* 4H-carborundum, Ga substituting for Si paired with Be substituting for Si (Ga_Si–Be_Si), 4H polytype, charge 0, spin 1/2, on the hexagonal site of Si and the hexagonal site of Si, about C1 symmetry, nucleus: C with 1 Be at 1.83 Å, 2 Si at 1.84 to 1.86 Å and 1 Ga at 2.09 Å, 3.1 Å from the atom with the most spin: HSE06 (remark: not fully relaxed; probably depends on the cell's size) isotropic ¹³C hyperfine coupling a 6.30 MHz, axial ¹³C hyperfine coupling b (A∥ = a + 2b) 7.84 MHz, net spin on the atom (in its Voronoi cell) 0.057 electrons, net s spin on the atom (in its PAW sphere) 0.002 electrons, net p spin on the atom (in its PAW sphere) 0.036 electrons
* diamond (carbon), Sn on a lattice site paired with Al on a lattice site (Sn_C–Al_C), charge 0, spin 1/2, about Cs symmetry, nucleus: C with 2 C at 1.45 Å, 1 Al at 1.76 Å and 1 Sn at 2.13 Å, with the most spin: r²SCAN on HSE06 geometries (remark: in a test radical the isotropic part was over 25% off the all-electron value) isotropic ¹³C hyperfine coupling a 149 MHz, axial ¹³C hyperfine coupling b (A∥ = a + 2b) 46.7 MHz